Calculated properties

Compound & Symmetry & System & Method & Result \\
\hline
hexagonal Ru3Zn & P-6m2 & biaxial ε∥ = +2%, (10-10) plane & HSE06 hybrid DFT & calculated VBM–CBM gap 0.00 eV \\
cubic Nb4Rh4SbP3 & P-43m & - & HSE06 hybrid DFT & V/N 17.1 Å³/atom \\